Calculated properties

rev-vdW-DF2 run on RhCl3* + Si* -> RhCl2* + SiCl* on Rh (111) (remark: this method missed its lab check; the barrier may be too low, as DFT didn't follow the whole path) finished: barrier height from the separately adsorbed reactants = 0.20 eV
rev-vdW-DF2 run on the reaction CH2C(C)CHO* + O* → CH2C(C)CO* + OH* on Ru(10-15) (remark: this method missed its lab check) finished: barrier height from the separately adsorbed reactants = 1.75 eV
optB88-vdW//rev-vdW-DF2 run on the reaction (EtCp)* + O* → cyclo[C(CHCH3)CHCHCHCH]* + OH* on Ir(111) (remark: the same calculation in rev-vdW-DF2 missed its lab check; the barrier may be too low, as DFT didn't follow the whole path) finished: barrier height from the separately adsorbed reactants = 1.07 eV
rev-vdW-DF2 run on Langmuir–Hinshelwood step MoCl5* + Si* → MoCl4* + SiCl* on the (110) surface of Mo precovered with 10.7 Si per nm², 1.12 nm² cell (remark: this method missed its lab check on clean surfaces' barriers; an adsorbed state may be short-lived; it may split as it lands; the saddle has no imaginary mode on a rigid slab; the barrier may be too low, as DFT didn't follow the whole path; DFT didn't follow the whole path) finished: barrier height from the separately adsorbed reactants = 0.38 eV
optB88-vdW//rev-vdW-DF2 run on TaNI4* + H* → TaNI3* + HI* on the N-terminated ε-TaN(10-11) surface (remark: the same calculation in rev-vdW-DF2 missed its lab check; only an estimate, as no saddle converged) finished: barrier height from the separately adsorbed reactants = 2.49 eV
optB88-vdW//rev-vdW-DF2 run on AlI + H → Al + HI (all species adsorbed on Al-terminated Al3Ti(110)) (remark: the same calculation in rev-vdW-DF2 missed its lab check; only an estimate, as no saddle converged) finished: barrier height from the separately adsorbed reactants = 2.00 eV
RPBE//rev-vdW-DF2 run on the reaction NiCl* + H* → Ni* + HCl* on Ni(111) (remark: probably too high; only an estimate, as no saddle converged; the top lies below the separated reactants or products) finished: barrier height from the separately adsorbed reactants = 1.32 eV
optB88-vdW//rev-vdW-DF2 run on the reaction Mo(N(CH3)2)4* + H* → Mo(N(CH3)2)3* + HN(CH3)2* on Si-terminated Mo3Si(110) (remark: the same calculation in rev-vdW-DF2 missed its lab check; an adsorbed state has a lower form, perhaps behind a barrier; the program warned about an electronic state; only an estimate, as no saddle converged) finished: barrier height from the separately adsorbed reactants = 1.10 eV